- GaAlCr₅Mo (Pmm2), +2.4% biaxial strain in (001), no Poisson relaxation: DFT-PBEsol theoretical band-gap energy 0.00 eV
- Al₂In₄Sb₃As₃ (P-4m2), biaxial ε∥ = -2.4%, (001) plane: M08-HX photon energy at which the absorption coefficient reaches 10 μm⁻¹ 3.746 eV, 589 nm reflectivity 22.41 %, n at 589 nm 2.798, n at 193 nm 4.089, absorption index k at 193 nm 2.464
- Ag₃AuZn (Cm), ordering with Cm symmetry, 56% of pairs unlike: DFT-HSE06 (remark: doubtful: it includes the strain energy of another functional's geometry) configurational energy relative to the ordered Cm structure containing 100% unlike pairs 12.66 meV per atom
- TaTiRuO₆ (P4₂nm), -1.5% biaxial strain in (001), no Poisson relaxation: BEEF-vdW magnetic moment 0.11 μB/atom
- CdPb₅Se₃S₃ (P4/mmm): DFT-HSE06 me* 0.22 m0
- PtSn₂TaTe₈ (P3m1): rev-vdW-DF2 DOS within ~0.4 eV of EF 0.567 states/eV per atom
- Pd₄MgSr₂Sb₃ (P-4m2): DFT-r2SCAN average volume per atom 22.8 Å^3/atom
- MnLiAsO (Pmma): WC DOS within ~0.4 eV of EF 0.164 states/eV per atom, largest on-site spin moment 2.305 μ_B
- TaNb7N4 (P3m1): DFT-PBEsol theoretical band-gap energy 0.00 eV
- RhV (Cmmm), biaxial ε∥ = -3%, (001) plane: rSCAN DOS within ~0.2 eV of EF 0.585 states/eV per atom, average Fermi velocity 2.969 10⁵ m/s
- Pb₄SiC₃ (P-6m2): DFT (LDA) (remark: doubtful: it includes the strain energy of another functional's geometry) formation energy per atom 1.86 eV/atom
- RhLiCs₂F₆ (P-3m1), under uniaxial strain of -2% in the [11-20] direction: DFT-PBEsol unit cell dimension a 6.180 Å, unit-cell parameter c 5.151 Å, ρ 4.844 g/cm³, mean nearest-neighbor separation 2.196 Å, smallest first-neighbour distance of rhodium 1.980 Å, largest Rh–ligand distance in the first coordination shell 1.981 Å